First-principles data

RPBE run on single Pd adatom at a close-packed step on vicinal Pt(100) finished: energy at the step's foot relative to the terrace = -0.044 eV
RPBE run on a single Hf adatom at a close-packed step of Cu(100) (remark: the adatom is metastable, as it's lower once it enters or rearranges the surface) finished: energy at the step's foot relative to the terrace = -0.742 eV
RPBE run on one Zn adatom at the triangular-microfaceted B step of the Pd(111) surface (remark: the slab's magnetism may be an artefact) finished: energy at the step's foot relative to the terrace = -0.558 eV
DFT (PBEsol) run on lone Al adatom at a square-microfaceted A step on Rh(111) finished: energy at the step's foot relative to the terrace = -1.200 eV
r²SCAN+rVV10 run on single Mg adatom at a close-packed step on vicinal V(110) (remark: the program warned about an electronic state) finished: energy at the step's foot relative to the terrace = -0.193 eV
DFT (PBEsol) run on one Ti adatom at the triangular-microfaceted B step of the Ir(111) surface finished: energy at the step's foot relative to the terrace = -0.702 eV
RPBE run on lone Bi adatom at a square-microfaceted A step on Os(0001) finished: energy at the step's foot relative to the terrace = -1.021 eV
r²SCAN+rVV10 run on a single Ru adatom at an A step (with a square microfacet) of Mg(0001) (remark: the adatom is metastable, as it's lower once it enters or rearranges the surface) finished: energy at the step's foot relative to the terrace = -1.250 eV